At the DFT-r2SCAN level, Zn(Co) in CoSi (cobalt silicide) (P2₁3, No. 198) (remark: not checked against measurements) shows a relative formation energy of Zn (most stable site = 0) under extreme Co-rich conditions, at which a native defect forms at no energy cost of 2.78 eV, a relative formation energy of Zn (most stable site = 0) under extreme Si-rich conditions, at which a native defect forms at no energy cost of 0.00 eV and a ΔEf relative to the most stable Zn site (midpoint chemical potentials) of 1.10 eV.

At the DFT-PBEsol level, Zn(Al) in RuAl intermetallic (Pm3̄m, No. 221) (remark: not checked against measurements) shows a relative formation energy of Zn (most stable site = 0) under extreme Ru-rich conditions, at which a native defect forms at no energy cost of 0.00 eV, a relative formation energy of Zn (most stable site = 0) under extreme Al-rich conditions, at which a native defect forms at no energy cost of 1.37 eV and a ΔEf relative to the most stable Zn site (midpoint chemical potentials) of 0.23 eV.